Simulation summary

Q: What does MACE-MPA-0 (machine-learned potential) give for CsC8 (P6/mmm)?
A: The volume per atom is 14.0 Å3/atom.

Task: estimate the PET-OMat-S+D3(BJ) (machine-learned potential) result for AlSe2 (P-1).
Answer: volume per atom 24.9 Å3/atom